We ran DFT (PBE) on a film with its surfaces parallel to the (001) planes of TiZrO₄ (~8 Å thick ({001} of the parent tetragonal lattice), outermost O replaced by S) and found that its ionisation energy is 6.81 eV.